Relaxed structures from a DFT study of the aqueous cleavage of the Ge-Ge bond of GeH2-Ge on an edge of a ten-atom cage cut from germanium and capped with H, as on a (100) face (a cluster model of germanium) by water; 3 further explicit waters

They can include metastable forms and fragments. Learned potentials proposed many of the starting structures.

The reactants' complex (10 Ge, 24 H and 4 O atoms, singlet), relaxed in B3LYP-D4 in a continuum of water:
38
pbc="F F F"
Ge -4.026 -1.442 -0.682
Ge -3.846 0.011 1.273
Ge -2.888 2.163 0.624
Ge -0.668 1.813 -0.334
Ge -0.936 0.41 -2.313
Ge -1.815 -1.772 -1.664
Ge -0.35 -2.818 -0.015
Ge -0.181 -1.409 1.971
Ge -2.406 -1.074 2.919
Ge 0.726 0.777 1.379
O 4.764 2.137 -0.052
O 2.833 1.987 -2.012
O 2.796 -0.757 -1.721
O 4.748 -0.61 0.198
H -4.983 -0.819 -1.729
H -4.641 -2.803 -0.271
H -5.256 0.236 1.885
H -3.813 2.867 -0.401
H -2.801 3.095 1.859
H -0.044 3.175 -0.751
H -1.944 1.098 -3.271
H 0.386 0.266 -3.101
H -1.928 -2.686 -2.915
H 1.057 -3.05 -0.623
H -0.899 -4.215 0.37
H 0.739 -2.093 3.019
H -3.022 -2.431 3.345
H -2.308 -0.208 4.201
H 2.196 0.665 0.922
H 0.721 1.686 2.635
H 4.794 1.166 0.136
H 4.448 2.542 0.77
H 2.022 2.431 -1.72
H 2.694 0.217 -1.859
H 1.94 -1.055 -1.376
H 3.49 2.148 -1.29
H 4.385 -0.895 1.05
H 4.015 -0.753 -0.453

The products' complex (10 Ge, 24 H and 4 O atoms, singlet), relaxed in B3LYP-D4 in a continuum of water:
38
pbc="F F F"
Ge -2.587 0.913 2.737
Ge -2.344 2.668 1.06
Ge -2.741 1.741 -1.159
Ge -1.12 -0.025 -1.619
Ge -1.318 -1.776 0.066
Ge -0.98 -0.871 2.305
Ge 1.291 -0.016 2.608
Ge 1.404 2.424 2.637
Ge -0.083 3.598 1.098
Ge 1.161 0.84 -1.698
O 1.447 -4.264 -2.08
O 0.966 -2.296 -3.949
O 2.837 -2.464 -0.548
O 2.278 -0.49 -2.31
H -2.358 1.498 4.153
H -4.031 0.352 2.711
H -3.363 3.805 1.337
H -4.166 1.143 -1.266
H -2.633 2.851 -2.234
H -1.405 -0.62 -3.025
H -2.738 -2.391 -0.027
H -0.316 -2.921 -0.205
H -1.202 -2.014 3.333
H 2.238 -0.578 1.525
H 1.838 -0.526 3.967
H 1.028 2.88 4.069
H 0.498 3.582 -0.335
H -0.14 5.088 1.526
H 1.777 1.191 -0.337
H 1.336 2.027 -2.675
H 0.625 -4.493 -1.62
H 1.931 -3.675 -1.446
H 0.036 -2.029 -3.877
H 1.064 -3.05 -3.316
H 2.656 -1.684 -1.138
H 2.426 -2.23 0.299
H 2.867 2.879 2.404
H 1.821 -1.066 -2.97

An intermediate (10 Ge, 24 H and 4 O atoms, singlet), relaxed in B3LYP-D4 in a continuum of water:
38
pbc="F F F"
Ge 3.266 -0.85 1.831
Ge 1.34 -1.997 2.801
Ge -0.247 -0.272 3.478
Ge -0.842 1.285 1.687
Ge 0.981 1.847 0.156
Ge 2.584 0.066 -0.329
Ge 1.732 -1.775 -1.699
Ge -0.476 -2.559 -0.893
Ge 0.356 -3.581 1.212
Ge -2.917 0.509 0.658
O -2.63 -0.202 -1.09
O -2.055 1.513 -2.826
O -2.265 3.755 -1.237
O 0.532 1.274 -3.727
H 3.779 0.264 2.782
H 4.446 -1.839 1.641
H 1.782 -2.719 4.108
H -1.56 -0.891 4.021
H 0.348 0.572 4.635
H -1.3 2.617 2.345
H 0.397 2.489 -1.124
H 1.744 2.987 0.884
H 3.8 0.78 -0.989
H 2.916 -2.792 -1.758
H 1.67 -1.239 -3.169
H -0.502 -3.916 -1.725
H -0.782 -4.295 2.006
H 1.437 -4.697 1.044
H -3.581 -0.707 1.327
H -3.956 1.59 0.314
H -2.348 0.497 -1.83
H -1.951 -0.977 -1.078
H -1.122 1.423 -3.143
H -2.092 2.359 -2.317
H -2.953 3.52 -0.593
H -1.445 3.767 -0.717
H 0.876 0.374 -3.584
H 1.038 1.818 -3.102

An intermediate (10 Ge, 24 H and 4 O atoms, singlet), relaxed in B3LYP-D4 in a continuum of water:
38
pbc="F F F"
Ge 3.277 -0.828 1.8
Ge 1.398 -2.006 2.825
Ge -0.273 -0.34 3.457
Ge -0.891 1.243 1.695
Ge 0.961 1.858 0.222
Ge 2.515 0.06 -0.347
Ge 1.604 -1.798 -1.659
Ge -0.545 -2.667 -0.754
Ge 0.476 -3.67 1.283
Ge -2.936 0.508 0.579
O -2.632 -0.135 -1.133
O -1.987 1.567 -2.828
O -2.223 3.73 -1.383
O 0.471 1.295 -3.629
H 3.796 0.304 2.726
H 4.468 -1.8 1.593
H 1.876 -2.664 4.154
H -1.572 -1.029 3.951
H 0.25 0.494 4.657
H -1.336 2.554 2.405
H 0.42 2.59 -1.03
H 1.76 2.931 1.011
H 3.711 0.752 -1.065
H 2.82 -2.772 -1.806
H 1.447 -1.252 -3.121
H -0.508 -4.022 -1.602
H -0.562 -4.475 2.128
H 1.634 -4.697 1.061
H -3.658 -0.648 1.304
H -3.928 1.654 0.286
H -2.226 0.806 -2.127
H -2.031 -0.932 -1.088
H -1.021 1.449 -3.125
H -2.052 2.437 -2.309
H -2.904 3.521 -0.722
H -1.401 3.809 -0.869
H 0.776 0.373 -3.526
H 1.027 1.799 -3.011

A reactant or product on its own (10 Ge, 18 H and 1 O atoms, singlet), relaxed in B3LYP-D4 in a continuum of water:
29
pbc="F F F"
O -3.583 0.285 -1.68
Ge -2.821 -0.525 -0.212
Ge -1.129 -2.103 -0.979
Ge 0.233 -1.032 -2.695
Ge 1.508 0.809 -1.729
Ge -0.024 2.512 -0.869
Ge -0.026 2.681 1.566
Ge 0.119 0.592 2.821
Ge 1.595 -1.062 1.789
Ge 0.278 -2.888 0.853
Ge 2.955 -0.033 0.045
H -2.923 0.823 -2.145
H -2.277 0.603 0.684
H -4.05 -1.183 0.448
H -1.894 -3.304 -1.598
H 1.187 -2.08 -3.32
H -0.674 -0.509 -3.836
H 2.378 1.456 -2.84
H 0.394 3.895 -1.432
H -1.452 2.247 -1.398
H 1.214 3.525 1.956
H -1.266 3.487 2.033
H 0.656 0.933 4.236
H -1.287 -0.018 3.025
H 2.523 -1.64 2.893
H 1.212 -4 0.315
H -0.597 -3.53 1.958
H 3.955 -1.066 -0.532
H 3.795 1.124 0.641
